Crystal & Space group & Case & measured & Theory & Result \\
\hline
TiMgScB$_{6}$ & P6mm, no. 183 & - & - & r²SCAN & formation energy -0.72 eV/atom \\
Mn$_{2}$HF$_{3}$ & C2/m, no. 12 & - & - & r²SCAN+U & formation energy -2.17 eV/atom \\
Zn2I5Cl & C2 & - & - & HSE06, on the structure from r²SCANh & electronic contribution to the relative permittivity at the HSE06 level 4.03 \\
AlPd$_{3}$Y$_{4}$ & Pmm2, no. 25 & - & - & r²SCAN, with independent particles & 365 nm k value of the film 1.97; real part of the film's complex refractive index at 365 nm 2.05 \\
CaMg3Ge4As8 & P-4 & - & - & r²SCAN+rVV10 & bulk modulus B$_{0}$ 56 GPa \\
Ca$_{2}$Ba$_{3}$Ge$_{2}$N$_{6}$ & C2/m, no. 12 & - & - & r²SCAN & computed band-gap energy 2.16 eV \\
In$_{5}$Ta$_{5}$O$_{4}$CN$_{2}$F$_{20}$ & P4mm, no. 99 & - & - & HSE06 & atomic volume 20.8 Å3/atom \\
AgP$_{2}$ & P2$_{1}$/c, no. 14 & temperature: 300 & - & Boltzmann equation in PET-MAD, on a structure that the potential relaxed and DFT didn't & average lattice thermal conductivity at 300 K from the Boltzmann transport equation with a machine-learned potential 0.67 W/(m K); largest principal value of the lattice thermal conductivity tensor at 300 K (machine learning interatomic potential, phonon BTE) 0.91 W/(m K); lowest directional lattice thermal conductivity at 300 K from the Boltzmann transport equation with a machine-learning interatomic potential 0.45 W/(m K); κ$_{L}$,max/κ$_{L}$,min at 300 K (MLIP, BTE) 2.02; average lattice thermal conductivity without isotope scattering at 300 K from the Boltzmann transport equation with a machine-learned interatomic potential 0.67 W/(m K); average phonon linewidth-to-frequency ratio at 300 K from the Boltzmann transport equation with a machine-learned interatomic potential 5.60 % \\
ilmenite-type SnCaO$_{3}$ & - & temperature: 300 & SnCaO3 (Pnma): thermal conductivity = 0.0333 W/(cm K), or 3.33 W/(m K) (ceramic, 338.6 K, sample density 5.08 g/cm3, water absorption 0.57%, longitudinal heat flow) & HSE06 & lattice thermal cond. κ$_{latt}$ ∥ c (T = 300 K, HSE06, Boltzmann eq.) 8.73 W/(m K) \\
Li2Ga3AsTe4 & Cmc21 & - & - & r²SCAN+rVV10 & bulk modulus B$_{0}$ 37 GPa \\
ordered Ge$_{1.5}$Si$_{0.5}$Te$_{3}$ & R$\bar{3}$, no. 148 & - & - & HSE06 & computed direct band gap 1.81 eV \\
ZnBeSi2N4 & I-4 & - & - & r²SCAN & atomic volume 9.3 Å3/atom \\